formula & space group & system & theory & remark & result \\
\hline
ZnO(10$\bar{1}$0) (wurtzite), fluorinated, 11.9 F per square nanometre & - & surface Zn atom (bonded to 2 O and 2 F, and to F of the adsorbate; 2.7 Å below the adsorbate-free surface's top heavy atom) beside reacted HF (split into F (on Zn) and H (on O)), adsorbate coverage of 0.75 per nm² & r²SCAN ΔSCF on r²SCAN+rVV10 geometries & its lab check passed, but had no case like this; the surface is metastable, as it has a lower form; its calibration, in a metal, may not carry over; other products may be lower & Zn 2p3/2 binding energy (referenced to the vacuum level of the adsorbate-free surface, calibrated to one measured line) 1028.74 eV \\
amorphous SiO$_{2}$ surface at a coverage of 4.1 OH per nm² & - & surface O atom (bonded to Si, and to Ge of the adsorbate; 0.3 Å below the adsorbate-free surface's top heavy atom; one of 2 alike) beside the adsorbed product of the step O-H* + O-GeH3* → (O)2GeH2* + H2 (earlier: Ge2H6 binds at O-H and loses GeH3 as GeH4; GeH3 = germyl), adsorbate coverage of 0.69 per nm² & r²SCAN+rVV10 & one small patch, and a learned potential made the glass; the surface is metastable, as it has a lower form; the product may have lower forms & O-Si bond distance 1.61 angstrom; bond length between surface O and adsorbate Ge 1.77 angstrom \\
Si(100)(2×1) with two H atoms per dimer (one on each Si) & - & etch step (*Si)2(*SiH)Si• + PF5(g) → (*Si)2(*SiH)SiF + PF4(g) (the dangling bond taking F from PF5), 1.18 nm² slab model & HSE06-D3(BJ)//r²SCAN+rVV10 with a ωB97M-V cluster correction & r2SCAN+rVV10 missed its lab check on barriers; other bonds change too; semilocal DFT tends to lower or remove radicals' barriers & energy barrier from the adsorbed reactants to the transition state 0.42 eV; energy of the transition state with respect to the infinitely separated reactants 0.24 eV; transition-state energy relative to the adsorbed products 0.85 eV; largest forward energy span between any two states of the reaction profile, including desorption 0.42 eV \\
amorphous In-Ga-Zn-O (In:Ga:Zn = 3:2:1) & - & O atom (bonded to 3 In at 2.11 to 2.15 Å), pristine, quenched model 3 & HSE06 on r²SCAN geometries & such values missed their lab check; a learned potential made the glass & ¹⁷O quadrupolar coupling constant C_Q 5.45 MHz \\
ferroelectric o-phase (Pca21) Hf$_{0.5}$Zr$_{0.5}$O$_{2}$ (111) layer between two grounded Ru (0001) contacts & - & 6 cation planes thick, ordered alloy, hcp Ru strained to fit the film, abrupt single-domain model, polarization counted from cubic fluorite, with Mo in place of all the outermost cations and 1 O added for each outermost cation at its top interface & LDA on r²SCAN+rVV10 geometries & not checked against measurements; rough, as the potential in the film isn't linear & up-minus-down polarization difference in n-type SBH, averaged over both electrodes -0.14 eV \\
B1 magnesium oxide & - & gallium at the magnesium position, N↑ − N↓ equivalent to 0 μB at q = +1 and 1 μB at q = 0 & HSE06 & one charge is never the lowest (negative U); from an extrapolated curve; such values missed their lab check & Franck–Condon relaxation energy in charge state 0 after a vertical transition from charge state +1 1.46 eV; Huang–Rhys factor S for relaxation in charge state 0 from the geometry of charge state +1 21 \\
pristine tantalum (110) substrate & - & surface Ta atom (bonded to 10 Ta, and to N of the adsorbate; level with the adsorbate-free surface's top heavy atom; one of 3 alike) beside the adsorbed product of the step NH2* → NH* + H* (earlier: NH2 is adsorbed alone), adsorbate coverage of 0.81 per nm² & r²SCAN on r²SCAN+rVV10 geometries & the product may have lower forms & Ta Bader charge (ground state) 0.35 e; Bader charge on Ta in the core-hole state, including the charge of the hole -0.36 e; difference between the highest and lowest initial-state Ta 4f7/2 shifts of like atoms 0.14 eV \\
hydroxyl-covered (0001) face of hexagonal La$_{2}$O$_{3}$ with an areal density of 10.0 OH nm⁻² & - & reaction O-H* + Zr(NMe2)4 → O-Zr(NMe2)3* + HNMe2 (first ligand exchange), lateral cell area of 1.20 nm² & r²SCAN+rVV10 & not checked against measurements & E$_{ads}$ of the unreacted molecule (negative = bound) -2.08 eV; reaction energy after desorption of the gaseous product, relative to the separated reactants -2.31 eV; energy change from the separated reactants to the separated products, at the energetically preferred site found -2.39 eV; pre-desorption reaction energy, from separated reactants to adsorbed products -2.18 eV \\
β-silicon nitride & - & hydrogen at the nitrogen position, 2c (threefold axis) N site, charge -2, H relaxed off-site into an interstitial–vacancy pair & HSE06 & rough, as an atom is too loosely held to be harmonic & on-site force constant of H along the softest direction 2.5 eV/Å²; on-site force constant of H along the intermediate principal axis 6.0 eV/Å²; on-site IFC of H (stiffest axis) 12.6 eV/Å² \\
rutile GeO2 & P42/mnm & Os on Ge's site, charge +1, spin 3/2, about D2h symmetry, nucleus: Ge with 6 O at 1.84 to 1.91 Å, 2.94 Å from the atom with the most spin, mean of 2 alike & DD-PBE0 on HSE06 geometries & the ground state is unsure; the isotropic part lacks core polarization & ⁷³Ge isotropic HF parameter a -10.8 MHz; anisotropic ⁷³Ge hyperfine coupling constant b (A∥ = a + 2b) -0.41 MHz \\
aqueous cleavage of the Si-O bond of SiF3-OAl(OH)3⁻ (a cluster model of a silicate of Al) by water (helped by H3PO4) & - & 3 extra explicit H2O, [etchant] = 1 M, associative pathway & r²SCAN-D4/SMD//B3LYP-D4 & this method missed its lab check; the vibrations don't confirm a saddle; the metal has fewer neighbors than in many solids, so may react far more easily than its film; the metal may hold too few waters; forms with a further bridge, which can be much lower, were left out & effective activation Gibbs energy at 25 °C (maximum rise above the lowest preceding minimum, reactants included) 41.0 kJ mol⁻¹; lg(k/s⁻¹) per bond from Eyring theory at 25 °C and c(etchant) = 1 mol/L 5.6 \\
Zr adatoms on Al-terminated D023-ZrAl$_{3}$(110) & - & lateral cell area: 1.47 nm² & RPBE//rev-vdW-DF2 & not checked against measurements & mean energy of formation per adsorbate from Zr(s) at 0.7 per nm² 0.34 eV; mean energy of formation per adsorbate from Zr(s) at 9.5 per nm² 0.04 eV; mean energy of formation per adsorbate from Zr(s) at 10.9 per nm² 0.05 eV; mean energy of formation per adsorbate from Zr(s) at 13.6 per nm² 0.08 eV; mean energy of formation per adsorbate from Zr(s) at 16.3 per nm² 0.18 eV \\
O-doped InSb (F-43m, 2.3×10²⁰ cm⁻³, 1.56% of Sb sites substituted) & - & periodic doping, neutral charge state, lattice vectors held at pristine r2SCAN+rVV10 values, SOC off & LAK on r²SCAN geometries & not checked against measurements & v$_{doped}$/v$_{undoped}$ (conduction band velocity, supercell folding corrected, at the filling level for one electron per dopant) 0.96; fraction of spectral weight remaining in the unfolded conduction band at the one-electron-per-dopant filling level 87 %; fraction of conduction-band weight on oxygen at the level one electron per dopant would fill to 1.6 %; host CB weight on the substitution site before doping (at E$_{F}$ for one electron per dopant) 0.8 % \\
VSi2 & P6222 & He trapped at a vacancy of Si & RPBE on rescaled r²SCAN geometries & not checked against measurements & log10 of the vacancy-to-host-atom ratio at which half of the helium is trapped at 100 °C -42.7; log10 of the vacancy-to-host-atom ratio at which half of the helium is trapped at 400 °C -23.8; log10 of the vacancy-to-host-atom ratio at which half of the helium is trapped at 800 °C -14.9 \\
monoclinic ZrO2 & P21/c & Nb on Zr's site, charge -1, spin 1, about C1 symmetry, nucleus: O with 3 Zr at 2.14 to 2.22 Å and 1 Nb at 2.27 Å, 2.27 Å from the atom with the most spin & DD-PBE0 on HSE06 geometries & - & isotropic ¹⁷O HFCC 1.56 MHz; anisotropic part b of the ¹⁷O hyperfine interaction (A∥ = a$_{iso}$ + 2b) 1.01 MHz; ¹⁷O NQCC -1.17 MHz; spin-up minus spin-down electron count in the atom's Voronoi cell 0.045 electrons \\
Ru_Si substitutional defect at the coincidence-site interface of tetragonal-phase MoSi$_{2}$(110) and Ta-terminated WC-structured TaN(0001) & - & Γ = 1/0.71 atoms/nm², 4:9 interface supercell, twisted by 0.1°, TaN lattice strained 2.8% and 2.5% & RPBE & not checked against measurements; an idealized interface, with no sites tried inside the TaN & segregation energy at the most stable site, relative to a substitutional site in bulk MoSi$_{2}$ (negative = favorable segregation) -2.98 eV \\